When Cs2CN2 [Immm] is calculated with r²SCAN+SOC, the valence spin splitting is 0.00 meV, the valence spin splitting coefficient α is 0.00 eV Å, the conduction spin splitting is 0.00 meV and the conduction spin splitting coefficient α is 0.00 eV Å.
We ran r²SCAN+SOC on C10H8Cu3I3N2S [#2] and found that its valence spin splitting is 0.00 meV, its valence spin splitting coefficient α is 0.00 eV Å, its conduction spin splitting is 0.00 meV and its conduction spin splitting coefficient α is 0.00 eV Å.
We ran r²SCAN+SOC on LiTlPbF6 [#149] and found that its valence spin splitting is 4 meV, its conduction spin splitting is 12 meV and its conduction spin splitting coefficient α is 0.23 eV Å.
When Ba2CaCl6 [#71] is calculated with r²SCAN+SOC, the valence spin splitting is 0.00 meV, the valence spin splitting coefficient α is 0.00 eV Å, the conduction spin splitting is 0.00 meV and the conduction spin splitting coefficient α is 0.00 eV Å.
We ran r²SCAN+SOC on C16H28Cl2F6P2Pd [#2] and found that its valence spin splitting is 0.00 meV, its valence spin splitting coefficient α is 0.00 eV Å, its conduction spin splitting is 0.00 meV and its conduction spin splitting coefficient α is 0.00 eV Å.
When NaGaSn2F8 [#2] is calculated with r²SCAN+SOC, the valence spin splitting is 0.00 meV, the valence spin splitting coefficient α is 0.00 eV Å, the conduction spin splitting is 0.00 meV and the conduction spin splitting coefficient α is 0.00 eV Å.
When C18H16FNO2S2 [#2] is calculated with r²SCAN+SOC, the valence spin splitting is 0.00 meV, the valence spin splitting coefficient α is 0.00 eV Å, the conduction spin splitting is 0.00 meV and the conduction spin splitting coefficient α is 0.00 eV Å.
When scandium(III) selenide (Sc2Se3) [#164] is calculated with r²SCAN+SOC, the valence spin splitting is 0.00 meV, the valence spin splitting coefficient α is 0.00 eV Å, the conduction spin splitting is 0.00 meV and the conduction spin splitting coefficient α is 0.00 eV Å.
We ran r²SCAN+SOC on SnB2S4 [#14] and found that its valence spin splitting is 0.00 meV, its valence spin splitting coefficient α is 0.00 eV Å, its conduction spin splitting is 0.00 meV and its conduction spin splitting coefficient α is 0.00 eV Å.
We ran r²SCAN+SOC on KZr(HPO4)(PO4) [#13] and found that its valence spin splitting is 0.00 meV, its valence spin splitting coefficient α is 0.00 eV Å, its conduction spin splitting is 0.00 meV and its conduction spin splitting coefficient α is 0.00 eV Å.
We ran r²SCAN+SOC on Cs8Sb2Se [#71] and found that its valence spin splitting is 0.00 meV, its valence spin splitting coefficient α is 0.00 eV Å, its conduction spin splitting is 0.00 meV and its conduction spin splitting coefficient α is 0.00 eV Å.
When C2Cl6 [Pnma] is calculated with r²SCAN+SOC, the valence spin splitting is 0.00 meV, the valence spin splitting coefficient α is 0.00 eV Å, the conduction spin splitting is 0.00 meV and the conduction spin splitting coefficient α is 0.00 eV Å.
When YSnF7 [P21/c] is calculated with r²SCAN+SOC, the valence spin splitting is 0.00 meV, the valence spin splitting coefficient α is 0.00 eV Å, the conduction spin splitting is 0.00 meV and the conduction spin splitting coefficient α is 0.00 eV Å.
When CsCl-type potassium fluoride is calculated with r²SCAN+SOC, the valence spin splitting is 0.00 meV, the valence spin splitting coefficient α is 0.00 eV Å, the conduction spin splitting is 0.00 meV and the conduction spin splitting coefficient α is 0.00 eV Å.
We ran r²SCAN+SOC on cesium hydroxide (CsOH) [#62] and found that its valence spin splitting is 0.00 meV, its valence spin splitting coefficient α is 0.00 eV Å, its conduction spin splitting is 0.00 meV and its conduction spin splitting coefficient α is 0.00 eV Å.
We ran r²SCAN+SOC on WO2IBr [Cc] and found that its valence spin splitting is 2 meV, its valence spin splitting coefficient α is 0.07 eV Å, its conduction spin splitting is 0.00 meV and its conduction spin splitting coefficient α is 0.11 eV Å.